With LAK, we obtain for Ge2Si5C (I-4) a formation enthalpy of 0.14 eV/atom.

Calculations on Cs2ZrCl4Br2 (C2/m) with DFT-PBEsol yield a formation enthalpy of -1.99 eV/atom.